Calculated properties

compound & symmetry & system & method & remark & result \\
\hline
clean Mo(110) & - & Al atom (in C3H11AlN; bonded to 2 H and N, and to 3 Mo of the surface) of reacted AlH3(NMe3) (split into C3H11AlN (on Mo) and H (on Mo)), coverage 0.89 per nm² & r²SCAN+rVV10 & other products may be lower & d_min(Al–H) 1.80 Å; longest Al–H bond length 1.81 Å; Al–N bond length 1.99 Å; minimum Al–Mo bond distance to the substrate 2.55 Å; maximum Al–Mo bond distance to the substrate 2.67 Å; vertical distance above the highest heavy atom of the adsorbate-free surface 2.0 Å \\
thermal ALD of NiSi on Ni/Si-terminated NiSi(111) from Ni(dmap)2, then SiH2Cl2 & - & doses: 10 Pa for 2 s then 100 Pa for 10 s, with 5 s purges, dmap: 1-dimethylamino-2-propoxide & a mean-field microkinetic model on rev-vdW-DF2 (worse than guessing on published processes) & this model missed its lab check; the precursor already loosens a ligand as it lands; the model has no sink for the precursor's carbon, so any that stays limits growth; some by-products' volatility is assumed; saturation is unsure, as dense layers rebuild the surface; no growth of NiSi, with solid C favoured; that may be false, as this functional puts deposition too far uphill; not yet steady & net growth per cycle of nickel at a deposition temperature of 200 °C 0.00 atoms/nm²; net growth per cycle of silicon at a deposition temperature of 200 °C 0.00 atoms/nm² \\
(110) surface of CuBr & - & reaction Cu* + Br* + PMe3(g) → Cu vacancy + CuBr(PMe3)(g) at a top Cu atom (originally bonded to 3 Br), 1.78 nm² cell & rev-vdW-DF2//r²SCAN+rVV10 & not checked against measurements; the whole slab distorted, so it may not be the real surface & overall reaction energy per removed atom 0.16 eV \\
bare, unpassivated (100) TiN & - & surface Ti atom (bonded to 5 N, and to Si of the adsorbate; level with the adsorbate-free surface's top heavy atom) beside the adsorbed product of the step Si2H6 → SiH3* + SiH3*, coverage 0.86 per nm² & r²SCAN ΔSCF on r²SCAN+rVV10 geometries & its lab check passed, but had no case like this; the product may have lower forms & Ti 2p3/2 CLS relative to the substrate component -0.04 eV; Ti 2p3/2 initial-state shift vs. the substrate line -0.02 eV; screening component of the substrate-referenced titanium 2p3/2 binding-energy shift -0.02 eV \\
C2H4 adsorbed on Ge(100)-(2×1), with one H on each dimer atom & - & coverage 0.78 per nm², reacted: C2H5 (with H from the surface, on Ge) & r²SCAN+rVV10 & not checked against measurements; other products may be lower & reactive adsorption energy relative to the gas-phase molecule (negative = exothermic) -1.53 eV \\
amorphous oxide with a metal composition of In:Ga:Zn = 2:3:1 & - & In atom (bonded to 6 O; 2.71 Å from the defect) at interstitial H (charge +1; as a hydroxyl; nearest metals Ga at 2.6 Å, Ga at 2.6 Å, In at 2.7 Å, Zn at 2.8 Å and Ga at 2.8 Å) & LAK on r²SCAN geometries & such values missed their lab check, which had only other elements; a learned potential made the glass; includes a lasting rearrangement of the glass & ¹¹⁵In quadrupole coupling C_Q (eQV_zz/h) 140 MHz \\
Ti2AlC & P63/mmc, hexagonal & interstitial Na (Na(i)) diffusion & RPBE on r²SCAN geometries & not checked against measurements & migration energy in the (001) plane 0.21 eV; upper bound on the migration barrier for three-dimensional diffusion 7.31 eV; formation energy of the highest transition state for Na migration, referenced to bulk Na 3.70 eV \\
amorphous oxide with a metal composition of In:Ga:Zn = 2:1:2 & - & O atom (bonded to 2 In and 1 Zn; 3.49 Å from the defect) at an O vacancy holding one H (charge -1; as H on metal; the missing O was bonded to 2 In and 1 Ga; nearest metals Ga at 1.6 Å, In at 1.6 Å, In at 2.8 Å, Ga at 3.2 Å and Zn at 3.5 Å) & HSE06 on r²SCAN geometries & such values missed their lab check; a learned potential made the glass; it may ionize in a larger cell; metals trap two of the electrons, and in HSE06 such forms are almost never as stable as charge +1 & ¹⁷O QCC (C_Q) -2.38 MHz \\
amorphous InGaZnO4 slab bearing 6.9 OH per square nanometer of surface & - & band of the skeletal bend at N bonded to two C and Si (mixed with the torsion of CH3 bonded to C; skeletal bend at CH2 bonded to C and N; the lower in wavenumber of 2 such; one mode per cell) at the reacting site before the step O-H* + O-SiH2(NEt2)* → (O)2SiH2* + HNEt2 (earlier: SiH2(NEt2)2 binds at O-H and loses NEt2 as HNEt2), 1.2 nm² cell & DFT (PBEsol) & such values missed their lab check in r2SCAN+rVV10; one small patch, and a learned potential made the glass & harmonic wavenumber 293 1/cm \\
hydroxylated hexagonal La2O3(0001), with 10.0 OH per nm² & - & band of the skeletal bend at La bonded to eight O (mixed with the Hf-O stretch of OH bonded to Hf and two La; bend of OH bonded to three La; one mode per cell) at the reacting site after the step O-H* + HfCl4 → O-HfCl3* + HCl, 1.2 nm² cell & rev-vdW-DF2 & not checked against measurements; one of several forms of this termination; the product may have lower forms & IIR per cell (E ⊥ surface) 0.8 km/mol \\
BF3 adsorbed on bare Pt(111) & - & coverage 0.94 per nm², intact & vdW-DF2 & the same calculation in r2SCAN+rVV10 missed its lab check & Ead (negative values indicate attraction to the surface) -0.21 eV \\
(11-20) facet of α-AlF3 & - & ligand transfer F* + Hacac → acac* + HF, which hands acac to a top Al atom (originally bonded to 5 F), 1.39 nm² cell & HSE06-D3(BJ)//r²SCAN+rVV10 & r2SCAN+rVV10 missed its lab check on barriers; a lower path may exist; the saddle may be that of another motion & barrier height measured from the adsorbed state 0.89 eV; energy of the transition state relative to the isolated reactants -1.38 eV; energy barrier of the back reaction from the adsorbed products 0.94 eV \\
W transport along the coincidence interface of Rh(111) with TaN(0001) of WC type, Ta-terminated & - & matched at 16:13 surface cells, rotated by 13.9°, TaN strained by 1.5% and 1.5% & DFT (PBEsol) & the same calculation in r2SCAN missed its lab check; an idealized interface; metastable, as the host can rebuild around the defect & total activation energy for diffusion along [-101] 4.06 eV; total activation energy for diffusion along [1-21] 4.06 eV; activation energy difference relative to bulk diffusion, along the easiest direction -0.38 eV; activation energy in the easiest direction minus the bulk value, plus the segregation energy -0.21 eV \\
reactant complex of the gas-phase protolysis TaH3Cp2 + CH3C(O)OH → TaH3(CH3C(O)O)Cp + CpH & - & singlet & PW6B95-D3(BJ)//ωB97X-D3(BJ) & not checked against measurements & 298 K enthalpy referenced to the isolated reactants -37.1 kJ mol⁻¹ \\
the reaction Rh(hfac)(CO)2(g) + 7/8 O2(g) → Rh(s) + 5/4 CF4(g) + 23/4 CO(g) + HF(g) & - & hfac: hexafluoroacetylacetonate & optB88-vdW//rev-vdW-DF2 & this method missed its lab check, putting depositions too far uphill & electronic contribution to the reaction energy 0.45 eV; reaction free energy at 200 °C with each gas at 1 bar -4.47 eV; reaction free energy at 300 °C with each gas at 1 bar -5.41 eV; reaction free energy at 400 °C with each gas at 1 bar -6.33 eV \\
NH2- and NH-covered beta-phase Si3N4(0001) (6.0 and 6.0 per nm², respectively) & - & C atom (in a molecule with no bond to the surface; bonded to 3 H and O; one of 3 alike) of intact adsorbed SiPh(OMe)3, coverage 0.67 per nm² & r²SCAN ΔSCF on r²SCAN+rVV10 geometries & not checked against measurements & ΔEB(C 1s) relative to C bonded to 3 H and O in the free SiPh(OMe)3 molecule -0.86 eV; initial-state part of the C 1s shift (relative to C bonded to 3 H and O in gaseous SiPh(OMe)3) 0.04 eV; final-state (screening) part of the C 1s shift (relative to C bonded to 3 H and O in gaseous SiPh(OMe)3) -0.90 eV \\
HfZrO4 & Pc & Sc on Hf's site next to a vacancy of O, on the O site with 2 Hf + 1 Zr neighbours at a mean 2.11 Å, net spin 1 μB at charge -2 and 0 μB at charge -3, in a metastable form at charge -2 & r2SCAN meta-GGA & the pair isn't bound at some charges; the host also self-traps holes; such energies were too low in their lab check & vertical transition energy for radiative hole capture, initial charge state -3 3.48 eV \\
F_O defect in a-In-Zn-O (In/Zn = 1/3) & - & mean over sites & HSE06 hybrid DFT & a learned potential made the glass; not checked against measurements; some sites trap no further electrons; some of its traps are shallow in r2SCAN, and may ionise in a larger cell & (+1/−1) CTL below the CBM -1.33 eV \\
MoO2Cl2 adsorbate on a bare m-ZrO2(001) slab & - & coverage 0.93 per nm², reacted: split into MoO2Cl (on O and Zr) and Cl (on Zr), 1 Mo-Cl bond opened & HSE06-D3//r²SCAN+rVV10 & not checked against measurements; the surface is metastable, as it has a lower form; other products may be lower & reactive adsorption energy relative to the gas-phase molecule (negative = exothermic) -4.00 eV \\
amorphous oxide of Ga and Zn in the atomic ratio 5:1 & - & O atom (bonded to 3 Ga; to 3 Ga and 1 Zn without the defect; 2.89 Å from the defect) at an O vacancy (charge 0; the missing O was bonded to 3 Ga; nearest metals Ga at 1.6 Å, Ga at 1.7 Å, Ga at 2.1 Å, Zn at 2.8 Å and Ga at 3.0 Å) & HSE06 on r²SCAN geometries & such values missed their lab check; a learned potential made the glass & ¹⁷O QCC (C_Q) 4.62 MHz \\
HfO2 (orthorhombic, Pca21, polar) with 3.12% of the anions replaced by Se & - & stress-free, Hf32O62Se2 cell, uniform polarization reversal with oxygen crossing the cation planes, through Pbcm & DFT (PBEsol) & the same calculation in r2SCAN+rVV10 missed its lab check; real films switch at far lower fields & forward intrinsic coercive field (maximum-slope estimate from the switching path) 13.3 MV/cm; intrinsic Ec from the steepest slope of the path (backward) 13.3 MV/cm \\
bare Co(0001) & - & ordered monolayer of the phosphonic acid C6H6F9O3P (R-PO(OH)2 → RPO3H* + ½ H2, R = 1H,1H,2H,2H-perfluorohexyl), 2.72 molecules per nm², 1 per cell & rev-vdW-DF2 & not checked against measurements & energy of reaction per attached molecule starting from the unfunctionalised substrate and the gas (negative if downhill) -1.82 eV; area-normalized reaction energy with respect to the uncoated substrate and the vapor (negative values favorable) -5.0 eV/nm²; Φ_bare 5.23 eV \\
adsorbed TaCl5 on the aluminum-terminated (110) surface of Al3Ta already bearing 7.2 CH3 per square nanometer & - & 1.4 nm² cell & r²SCAN+rVV10//rev-vdW-DF2 & the layer has a lower arrangement that the search missed; a rough estimate, and no saddle; the path's top lies elsewhere & barrier to passage of the molecule through the surface layer, measured from the gas phase 1.48 eV \\
Si(110) slab with the remaining surface sites capped by H atoms & - & reaction Si(SiH3)4(g) → Si(SiH3)3* + SiH3* (dissociative adsorption) at two bonded surface atoms (bare Si and bare Si), 1.25 nm² cell & HSE06-D3(BJ)//r²SCAN+rVV10 & not checked against measurements & E_ads before reaction (negative = bound) -0.95 eV; E_rxn of the product vs. separated reactants -2.68 eV \\